First-principles data

Q: What does DFT (r2SCAN) give for MgCdHgTe3 [P3m1]?
A: The bulk modulus B is 39 GPa.

Task: estimate the DFT-PBE result for Ga3PAs2 [Imm2] ([001] axis strained uniaxially by -0.75%).
Answer: calculated min. direct gap 0.617 eV